Calculated properties

PdIrGe2 (space group Pmc21) by DFT-r2SCAN => real part of the dielectric function at 633 nm 7.2, absorptive part ε2 of the complex permittivity for 633 nm light 19
Nb12RuSn3 (space group Pmmm) by DFT-r2SCAN => real part of the dielectric function at 633 nm -8.1, absorptive part ε2 of the complex permittivity for 633 nm light 30